Calculations on Y substituting for Zr neighboring interstitial H in baddeleyite (zirconium(IV) oxide) with hybrid DFT (HSE06) yield a metastable transition level above valence band (0/-1) of 5.11 eV, a metastable transition level below conduction band (0/-1) of 0.10 eV, a metastable transition level above valence band (-1/-2) of 3.33 eV and a metastable transition level below conduction band (-1/-2) of 1.88 eV.
Calculations on one barium and one nickel atom with their lattice sites swapped in orthorhombic barium nickel tetrafluoride [No. 36] (charge: 0) with r2SCAN+U (remark: ends as another defect, in which an exchanged atom lies far from the site that it was given) yield an energy to exchange two nearby atoms of 2.91 eV.